DFT results

An O atom (bonded to 3 Ga at 1.83 to 1.90 Å) in indium gallium oxide (amorphous, 1 In per 5 Ga) (defect-free, melt-quenched sample 4) was studied in HSE06 on r2SCAN geometries (remark: such values missed their lab check; a learned potential made the glass), where its C_Q(¹⁷O) equals 6.13 MHz.